Within r2SCAN, a Zn atom (bonded to 4 O; to 5 O without the defect; 2.33 Å from the defect) at an O vacancy holding one H (charge +1; as H on metal; the missing O was bonded to 1 In and 2 Zn; nearest metals Zn at 2.0 Å, In at 2.1 Å, Zn at 2.3 Å, Ga at 2.8 Å and Ga at 3.0 Å) in a-InGaZnO4 (remark: not checked against measurements; a learned potential made the glass; without the cell's charged background, about 0.2 eV higher per unit of positive charge; with the core hole its sign may differ) is found to have a Zn 1s binding energy shift without final-state effects, relative to the Zn average in the defect-free film of 0.43 eV and an initial-state Zn 1s core-level binding energy shift relative to the same atom in the defect-free structure of 0.46 eV.

A Zn atom (bonded to 4 O; 3.14 Å from the defect) at an O vacancy (charge +2; the missing O was bonded to 1 In, 1 Ga and 2 Zn; nearest metals Zn at 1.7 Å, Zn at 2.1 Å, Ga at 2.3 Å, In at 2.7 Å and Zn at 3.1 Å) in amorphous In-Ga-Zn oxide (In:Ga:Zn = 1:1:4) was studied in r2SCAN (remark: not checked against measurements; a learned potential made the glass; without the cell's charged background, about 0.2 eV higher per unit of positive charge; with the core hole its sign may differ), where its Zn 1s binding energy shift without final-state effects, relative to the Zn average in the defect-free film equals -0.10 eV and its initial-state Zn 1s core-level binding energy shift relative to the same atom in the defect-free structure equals 0.26 eV.